1. tetragonal Rb$_{3}$OsSe$_{4}$ (I4/mmm): HSE06 density of electronic states g(E) within roughly 0.2 eV on either side of the Fermi level 0.166 states/eV per atom, electron spin polarization in an energy window around E$_{F}$ 9.42 %, highest spin moment of any atom 1.259 μB
2. orthorhombic Sc$_{4}$SbS$_{3}$ (Pmm2): r²SCAN+D3(BJ)-ATM average volume per atom 19.8 A^3/atom